B interstitial near the amorphous HfO$_{2}$/amorphous InGaZn$_{4}$O$_{7}$ interface (1.3 Å into the amorphous InGaZn4O7 from interface 2, bonded to 4 O at charge +3) was studied in HSE06 hybrid DFT (remark: one site in one model; shallow levels aren't counted; includes a wider rearrangement of the stack), where its charge state stable throughout the band gap of amorphous InGaZn$_{4}$O$_{7}$ equals 3 e.